Li3Ga14 (space group R3m) by r²SCAN → density 4.92 g/cc, energy relative to competing phases 12 meV atom⁻¹, cohesive energy E_c 2.79 eV per atom, electronic density of states at the Fermi level N(E_F) 0.27 per eV per atom
TlBe2F5 (space group P31m) by r2SCAN+rVV10 → density 5.11 g/cc, energy relative to competing phases 11 meV atom⁻¹, cohesive energy E_c 4.95 eV per atom
half-Heusler TiRuSb by GGA-PBE → density 7.71 g/cc, energy relative to competing phases 99 meV atom⁻¹, cohesive energy E_c 5.34 eV per atom, electronic density of states at the Fermi level N(E_F) 1.63 per eV per atom
OsP4 (space group P-1), NM calculation by r²SCAN → density 6.66 g/cc, cohesive energy E_c 4.62 eV per atom; vs experiment: OsP4 (r (CdP4 type), P21/c): density = 6.78 g/cm³ (298 K, X-ray density)